{"formula": "orthorhombic Pmc2₁ MgZnO2 with Mo at 2.6×10²¹ cm⁻³ on 12.5% of Mg sites", "case": "ordered alloy, periodic array of neutral dopants, at the undoped r2SCAN lattice, site symmetry 1, no spin-orbit coupling", "xc": "HSE06 on r2SCAN geometries", "remark": "not checked against measurements; the host is distorted throughout the cell; another form is close in energy, and other methods may prefer it", "computed minority-spin in-gap impurity band centroid above the valence band edge [eV]": 2.89, "computed lower edge of the minority-spin impurity band in the gap relative to the VBM [eV]": 2.46, "computed energy from the top of the valence band to the top of the minority-spin impurity band within the bandgap [eV]": 3.02, "occupancy of the minority-spin in-gap impurity band [%]": 100, "degree of localisation on Mo of the minority-spin impurity band in the gap [%]": 28, "in-gap IB weight on the NN atoms of Mo (minority spin, ↓) [%]": 16}
{"formula": "bare AlN(10-10)", "case": "C atom (in C2H6N; bonded to 3 H and N; C-N 1.45 Å) of reacted ZrCp(NMe2)3 (split into C9H17N2Zr (on Al and N) and C2H6N (on Al)), coverage 0.59 per nm²", "xc": "r2SCAN+rVV10", "remark": "other products may be lower", "shortest C-H bond distance [Å]": 1.09, "longest C–H bond [Å]": 1.10, "vertical position with respect to the top non-H surface atom prior to adsorption [Å]": 2.6}